Calculated properties

At the r²SCAN level, the (N_i + Vac_Hf) complex in tetragonal Al3Hf (I4/mmm, No. 139) (TiAl3 prototype, Pearson symbol tI8) (remark: not checked against measurements) shows a ΔEf relative to the most stable N site (Al-rich limit set by E_f = 0 for a native defect) of 0.15 eV, a ΔEf relative to the most stable N site (Hf-rich limit set by E_f = 0 for a native defect) of 2.58 eV and a formation energy relative to the most stable N site, at the midpoint of the chemical potential range of 1.36 eV.
At the r²SCAN level, the (N_i + Vac_La) complex in tetragonal LaSi2 (I4_1/amd, No. 141) (remark: not checked against measurements) shows a ΔEf relative to the most stable N site (La-rich limit set by E_f = 0 for a native defect) of 2.74 eV, a ΔEf relative to the most stable N site (Si-rich limit set by E_f = 0 for a native defect) of 0.00 eV and a formation energy relative to the most stable N site, at the midpoint of the chemical potential range of 1.04 eV.